We ran DFT (PBEsol) on V2Fe2PtNi3 (space group I4mm) and found that its cell volume per atom is 11.7 Å^3/atom.
When monoclinic BaSrIn4O8 (space group Pm) is calculated with SevenNet-l3i5 (machine-learned potential), the cell volume per atom is 15.9 Å^3/atom.
We ran DFT (PBEsol) on orthorhombic MoCoGe (space group Pnma) (under 2 GPa) and found that its cell volume per atom is 13.0 Å^3/atom.
When hexagonal TiMo2TaTe8 (space group P-6m2) is calculated with vdW-DF3-opt1, the cell volume per atom is 25.8 Å^3/atom.